Calculated properties

HSE06 (partly with r2SCAN force constants) + T-matrix and Boltzmann transport predicts that Mn on C's site in 4H-SiC (P63mc) (4H polytype, quasi-cubic (k) C site, charge +1, 2 unpaired electrons, Mn relaxed off the site, like an interstitial beside a vacancy, no free-carrier scattering, 1e20 defects/cm³, averaged over directions) (remark: the same calculation in r2SCAN missed its lab check on dopants that give free carriers; the defect's scattering is probably a little low; leaves out scattering by the defect's spin or reorientation; from a small supercell, whose images affect the defect strongly) has a LTC at 300 K with a 20 nm boundary MFP of 22.2 W/(m K), a LTC at 300 K with a 100 nm boundary MFP of 41.6 W/(m K) and a LTC at 300 K with a 1000 nm boundary MFP of 68.9 W/(m K).
PBEsol (partly with r2SCAN force constants) + T-matrix and Boltzmann transport predicts that Bi replacing Ga (Bi_Ga) in monoclinic Ga2O3 (octahedral Ga site, neutral charge state, defect concentration 1 × 10²⁰ cm⁻³, lattice parameters b < c < a) (remark: the same calculation in r2SCAN missed its lab check) has a κ_L along a at 300 K of 8.31 W/(m K), a lattice thermal conductivity along the b axis at 300 K of 14.1 W/(m K) and a κ_ph (⊥ ab, T = 300 K) of 10.6 W/(m K).